DFT results

BaLaZn2In2 [P-3m1] by DFT (PBEsol) => formation energy -0.44 eV/atom